Computed values

[GGA-PBEsol] ordered Ba0.5Sr0.5O4 [P2/m], (1+1) SL: mean separation ⟨d⟩ between strontium and its 10 closest neighbors = 2.594 Å, mean separation ⟨d⟩ between barium and its 10 closest neighbors = 2.718 Å
[r²SCAN] ordered Ba0.5Sr0.5Sb2 [Pm], (1+1) SL: mean separation ⟨d⟩ between strontium and its 10 closest neighbors = 3.550 Å, mean separation ⟨d⟩ between barium and its 10 closest neighbors = 3.694 Å